Computed values

Formula  Space group  System  Method  IP [eV]
rhombohedral LaNa3Cl6(11-20)  R-3  film 10.5 angstroms in thickness  HISS  8.4
MgZnO2  Pna21  (100) surface, 11.3 Å film  HSE06  6.5
trigonal AlSrSiH(11-20)  P3m1  film 4.2 angstroms in thickness  HSE06  3.9
tetragonal ordered Mg0.4Cd0.6S(100)  I-4m2  film 8.2 angstroms in thickness  PBEsol  6.2